Computed values

S vacancy decorated with 2 H atoms in the interfacial region of amorphous HfO2 on monolayer WS2, 1.5 Å into the monolayer WS2 from interface 1; HISS (remark: one site in one model; the passivant doesn't stay bonded at the defect; its depth differs with its charge; not checked against measurements); passivation reaction energy (negative if exothermic) exchanging atoms with H2 molecules (Fermi level at mid-gap of monolayer WS2) -2.01 eV
bare Al(111) surface, ordered monolayer of the thiol C2H6S (R-SH → RS* + ½ H2, R = ethyl), 4.84 molecules per nm², 1 per cell; rev-vdW-DF2; mean number of bonds to the surface 2 per molecule; mean bond length from the molecule's S to the surface's Al 2.45 Å
bulk BAs (F-43m) in which C substitutes for 6.25% of the B (N_C = 2.3×10²¹ cm⁻³), periodic array of neutral dopants, at the undoped r2SCAN lattice, no spin-orbit coupling; r²SCAN (remark: not checked against measurements); shift on doping of the lowest level into which the conduction band edge splits -0.214 eV; spectral weight of the lowest level into which the conduction band edge splits 87 %; shift on doping of the second-lowest level into which the conduction band edge splits 0.644 eV; spectral weight of the second-lowest level into which the conduction band edge splits 11 %
CH3CH(CH3)OH* → CH3C(CH3)OH* + H* on Ru(0001) with 0.6 p-cymene molecules per nm² preadsorbed, 1.59 nm² cell, cymene: p-cymene; RPBE//rev-vdW-DF2 (remark: any barrier to entering the layer is left out); energy of the transition state relative to the gas-phase reactant 1.29 eV
amorphous Ga-Zn oxide (Ga:Zn = 1:1), O atom (bonded to 2 Ga and 1 Zn; 3.12 Å from the defect) at an O vacancy (charge +2; the missing O was bonded to 2 Ga and 2 Zn; nearest metals Ga at 2.2 Å, Zn at 2.4 Å, Zn at 2.5 Å, Ga at 2.6 Å and Ga at 3.2 Å); r²SCAN (remark: such values missed their lab check; a learned potential made the glass; the sign means little, as η is near 1); quadrupole coupling C_Q of ¹⁷O -4.20 MHz; field-gradient asymmetry η 0.97
amorphous oxide of In and Zn in the atomic ratio 1:5, O atom (bonded to 2 In and 2 Zn; 3.14 Å from the defect) at an O vacancy (charge 0; the missing O was bonded to 2 In and 2 Zn; nearest metals In at 1.5 Å, Zn at 2.0 Å, In at 2.5 Å, Zn at 2.5 Å and Zn at 3.3 Å); HSE06 on r2SCAN geometries (remark: such values missed their lab check; a learned potential made the glass; includes a lasting rearrangement of the glass; the sign means little, as η is near 1); quadrupole coupling C_Q of ¹⁷O -2.04 MHz
amorphous In-Ga-Zn-O (In:Ga:Zn = 2:1:2), In atom (neighbours O at 2.17, 2.18, 2.18, 2.22, 2.22 and 2.43 Å; nearest metal In at 3.09 Å; 3.34 Å from the defect) at interstitial H (charge +1; as a hydroxyl; nearest metals Ga at 2.4 Å, Zn at 2.4 Å, Ga at 2.9 Å, Zn at 3.0 Å and In at 3.3 Å); r²SCAN (remark: not checked against measurements; a learned potential made the glass; without the cell's charged background, about 0.2 eV higher per unit of positive charge; with the core hole its sign may differ); initial-state In 1s binding-energy shift (relative to its element's mean in the defect-free film) 0.49 eV; initial-state In 1s binding-energy shift (relative to the same atom without the defect) 0.14 eV
MoOCl3 adsorbed on Mo(110) precovered with 10.7 CO per nm², 1.12 nm² cell; RPBE//rev-vdW-DF2 (remark: the same calculation in rev-vdW-DF2 missed its lab check on clean surfaces; an adsorbed state may be short-lived; it may split as it lands); adsorption energy (negative if bound) 2.69 eV; change in adsorption energy from the clean surface (positive if weaker) 5.87 eV
the gas-phase protolysis Ru(CH3)Cp(CO)2 + CH3OH → Ru(CH3O)(CH3)(CO)2 + CpH; PW6B95-D3(BJ)//ωB97X-D3(BJ) (remark: the same calculation in ωB97M-V missed its lab check on activation energies; the saddle lies below the separated products); activation enthalpy at 298 K (from separated reactants, singlet path) 132.3 kJ/mol
reaction Ir(cod)Cp(g) + 67/2 H2O2(g) → Ir(s) + 12 CO2(g) + CO(g) + 42 H2O(g), cod: 1,5-cyclooctadiene; ωB97M(2) with measured sublimation enthalpies (remark: the same calculation in ωB97M-V missed its lab check); reaction enthalpy at 298 K -109.87 eV
(Ca, W):HfO2, antipolar orthorhombic Pbca, Ca/(all cations) = 3.12%, W/(all cations) = 3.12%, stress-free, one quasi-random Hf30CaWO64 cell; GGA-PBEsol (remark: not checked against measurements); energy relative to the polar Pca21 phase -17.4 meV per formula unit
α-cristobalite SiO2(101) surface with 4.9 single silanol groups per nm², Si atom (in C3H9O5Si; bonded to 3 O, and to O of the surface) of the adsorbed product of the step O-SiMe(OMe)2* + O3 → O-Si(OMe)2(OOOMe)* (earlier: SiMe(OMe)3 binds at O-H and loses OMe as MeOH), coverage 0.61 per nm²; HSE06 ΔSCF on r2SCAN+rVV10 geometries (remark: not checked against measurements; the product may have lower forms); core-level Si 2p3/2 binding-energy shift (relative to Si bonded to 3 O and C in gaseous SiMe(OMe)3) 1.32 eV